Computed values

Experiment gives TiCo2Sn (Fm-3m) a saturation moment per atom of 0.49 μB (full Heusler). According to DFT (LDA), L21 TiCo2Sn has a magnetization M of 0.38 μB/atom. At the DFT (LDA) level, MoVSe4 (P-6m2) shows a magnetization M of 0.12 μB/atom. At the DFT-PBE level, Li3SbNi2O6 (C2/c) (+1.5% biaxial strain in the (100) plane) shows a magnetization M of 0.33 μB/atom. At the DFT-PBE level, Ru2FeNi (C2/m) shows a magnetization M of 0.53 μB/atom. According to LDA (VWN), MnCoPt6 (P4/mmm) has a magnetization M of 0.89 μB/atom. According to PBE+U, CsVSiO4 (P63) has a magnetization M of 0.29 μB/atom. According to PBE+U, Na2Co2C3O9 (Amm2) has a magnetization M of 0.00 μB/atom. Measurements on BiFeO3 (perovskite) find a saturation moment per atom of 0.01 μB (in a saturating field, 5 K, weak ferromagnetism of canted antiferromagnet, epitaxial film, SQUID magnetometry). At the DFT-r2SCAN level, T-phase bismuth ferrite shows a magnetization M of 0.00 μB/atom.